First-principles data

gas-phase reaction Zr(NMe2)3(OtBu) → Zr(NMe2)3(OH) + Me2C=CH2 by r²SCAN-D4//PBE0-D3(BJ) (remark: not checked against measurements) -> reaction enthalpy at 298 K 75.7 kJ/mol
MgO (Fm-3m), in shear on (111) along [-1-12], other stresses relaxed by r²SCAN -> strain normal to the plane (at 1.4% shear strain) 0.0 %, strain normal to the plane (at 3.5% shear strain) 0.1 %, strain normal to the plane (at 7% shear strain) 0.4 %, strain normal to the plane (at 10.5% shear strain) 0.9 %, strain normal to the plane (at 14% shear strain) 1.6 %
TiCl4 adsorbed on the Si-terminated TiSi(210) surface (b < c < a) by rev-vdW-DF2 (remark: this method missed its lab check) -> adsorption energy (negative if bound) -2.41 eV, formation energy (against Ti(s), HCl(g) and H2(g)) -7.21 eV
gas-phase reaction HCl + Si(OCH3)(OSiH3)3 → CH3OH + SiCl(OSiH3)3, second reactant: a molecular model of a methoxy group; surface modeled: silica by ωB97M-V//ωB97X-D3(BJ) (remark: not checked against measurements) -> activation enthalpy at 298 K (from separated reactants, singlet path) 64.7 kJ/mol
a shorted capacitor of tetragonal (P4mm) PbTiO3 (001) between Pt(001) electrodes, 17 cation planes thick, ending in TiO2, fcc Pt strained to fit the film, abrupt single-domain model, with Zr in place of all the outermost cations at its top interface, polarized away from the top interface, planes counted from the interface that the polarization points away from by r²SCAN+rVV10 (remark: not checked against measurements) -> mean cation Bader charge in cation plane 1 2.56 e, mean cation Bader charge in cation plane 2 1.36 e, mean cation Bader charge in cation plane 3 2.29 e, mean cation Bader charge in cation plane 4 1.43 e, mean cation Bader charge in cation plane 5 2.29 e, mean cation Bader charge in cation plane 6 1.43 e
hydroxylated α-cristobalite SiO2(101) (single silanols, 4.9 OH/nm²), band of the symmetric C-H stretch of CH2 bonded to two C (mixed with the symmetric C-H stretch of CH3 bonded to C; one mode per cell) at the reacting site after the step O-H* + Si(nPr)Cl3 → O-Si(nPr)Cl2* + HCl, cell area 1.6 nm² by PBEsol (remark: not checked against measurements; the product may have lower forms) -> infrared intensity (per cell, field normal to the surface) 9.9 km/mol
bare TiN(100) slab, bis(ethylcyclopentadienyl)ruthenium adsorbed on a full inhibitor layer of chlorotrimethylsilane (bound by SiMe3Cl → SiC3H9* + Cl*; 2.2 per nm²), less one molecule per cell,, 1.78 nm² supercell by transition-state theory on rev-vdW-DF2//r²SCAN+rVV10 (remark: not checked against measurements; with estimated vibrations) -> Arrhenius activation energy of molecular desorption (250 °C) 1.24 eV, log10 of the rate constant of molecular desorption in s⁻¹ (150 °C) 3.4, log10 of the rate constant of molecular desorption in s⁻¹ (250 °C) 6.3, log10 of the rate constant of molecular desorption in s⁻¹ (350 °C) 8.2
reaction step from Zn(C2H5)* and MoOF4* to Zn(C2H5)F* and MoOF3* on the Mo(110) facet by rev-vdW-DF2 (remark: this method puts whole depositions too far uphill) -> reaction energy (each species adsorbed separately) -0.17 eV
4H-silicon carbide (P63mc), P–vacancy complex (P_{Si}–v_{C}), 4H polytype, charge 0, spin 1/2, on the quasi-cubic site of C and the quasi-cubic site of Si, about Cs symmetry, nucleus: C with 4 Si at 1.87 to 1.89 Å, 1.89 Å from the atom with the most spin by r²SCAN on HSE06 geometries -> net spin on the atom (in its Voronoi cell) 0.040 electrons
the aqueous oxidation of the Si-Si bond of SiH2(OH)-Si(SiH3)3 (a cluster model of silicon) by peracetic acid, 3 further explicit waters, etchant at 1 mol/L, multistep oxidation by r²SCAN-D4/SMD//B3LYP-D4 (remark: this method missed its lab check; in ωB97M-V/SMD it lies below a neighboring minimum, so is no barrier from that side) -> Gibbs energy of the first transition state relative to the separated reactants (Si-O forms and H transfer, 25 °C) 53.6 kJ/mol
amorphous phase of In-Ga-Zn-O with 2:3:1 cation stoichiometry, O atom (bonded to 2 In and 2 Zn; 3.50 Å from the defect) at an O vacancy holding one H (charge -1; as H on metal; the missing O was bonded to 2 In, 1 Ga and 1 Zn; nearest metals In at 1.5 Å, In at 1.8 Å, In at 2.6 Å, In at 2.8 Å and Ga at 3.4 Å) by r²SCAN (remark: not checked against measurements; a learned potential made the glass; metals trap two of the electrons, and in HSE06 such forms are almost never as stable as charge +1; without the cell's charged background, about 0.2 eV higher per unit of positive charge; with the core hole its sign may differ) -> initial-state O 1s binding-energy shift (relative to its element's mean in the defect-free film) 0.30 eV, initial-state O 1s binding-energy shift (relative to the same atom without the defect) -0.03 eV
one H sitting in an O vacancy of amorphous Ga-Zn oxide having Ga:Zn = 1:2 by DD-PBE0 (remark: a learned potential made the glass; not checked against measurements; leaves out levels buried in the valence band; some of its traps are shallow in r2SCAN, and may ionise in a larger cell) -> standard deviation over sites of the filled Kohn-Sham defect level (charge -1) 0.43 eV